Simulation summary

| Formula | Case | Theory | Remark | Result |
|---|---|---|---|---|
| a 4-atom Al cluster on Si(111), with one CH3 on each top Si atom | lowest form found, unreacted with the surface | PBEsol | the same calculation in r2SCAN+rVV10 missed its lab check | cluster binding energy per atom vs. separated adatoms on the surface (positive = bound) 1.55 eV; adatom detachment energy (one atom, final state an isolated adatom) 2.33 eV; energy per atom relative to the bulk metal 2.01 eV; cluster binding energy per atom with respect to atoms in vacuum (> 0 if bound) 1.80 eV; E_frag (2 + 2 atoms, fragments adsorbed) 3.01 eV |
| Ni_2 on TiN(111):NH, with NH in all sites of the next N layer | lowest form found, unreacted with the surface | RPBE | the same calculation in r2SCAN+rVV10 missed its lab check; rests on an intact structure that is metastable against reacting with the surface; an idealized termination | cluster binding energy per atom vs. separated adatoms on the surface (positive = bound) -0.34 eV; adatom detachment energy (one atom, final state an isolated adatom) -0.67 eV; energy per atom relative to the bulk metal 2.15 eV; cluster binding energy per atom with respect to atoms in vacuum (> 0 if bound) 1.98 eV |
| SiO2(101)-supported Mo_2 (α-cristobalite phase, 2.4 –OSiMe3 and 2.4 –OH per nm² of surface) | lowest form found, unreacted with the surface | r2SCAN+rVV10 | this method missed its lab check; an atom lies within the surface; may include a change of the surface itself; rests on an intact structure that is metastable against reacting with the surface | cluster binding energy per atom vs. separated adatoms on the surface (positive = bound) 1.32 eV; adatom detachment energy (one atom, final state an isolated adatom) 2.64 eV |